Calculated properties

| formula | symmetry | method | result |
|---|---|---|---|
| C6H13NO2 | P1 | r²SCAN+rVV10 | density-of-states mass of conduction electrons 10 m0; 300 K effective density of conduction-band states NC 8e+20 per cm³; energy separation to the next conduction band 0.13 eV; hole eff. mass 6.2 m0; valence-band density-of-states effective mass 13 m0; valence band effective density of states Nv at 300 K 1.2e+21 per cm³ |
| CsCrSe3 | P-1 | r²SCAN+rVV10 | density-of-states mass of conduction electrons 3.6 m0; 300 K effective density of conduction-band states NC 1.7e+20 per cm³; gap to the next-higher conduction band in the same spin channel 0.14 eV; hole eff. mass 3.5 m0; valence-band density-of-states effective mass 4.9 m0; valence band effective density of states Nv at 300 K 2.7e+20 per cm³ |
| Na2AgNiBr6 | P1 | r²SCAN+U+rVV10 | density-of-states mass of conduction electrons 2.2 m0; 300 K effective density of conduction-band states NC 8.3e+19 per cm³; gap to the next-higher conduction band in the same spin channel 1.86 eV; hole eff. mass 2.8 m0; valence-band density-of-states effective mass 4.0 m0; valence band effective density of states Nv at 300 K 2e+20 per cm³ |
| Ba2O(OH)2 | C2/m | r²SCAN | density-of-states mass of conduction electrons 1.0 m0; 300 K effective density of conduction-band states NC 2.7e+19 per cm³; energy separation to the next conduction band 0.79 eV; hole eff. mass 2.5 m0; valence-band density-of-states effective mass 5.9 m0; valence band effective density of states Nv at 300 K 3.6e+20 per cm³ |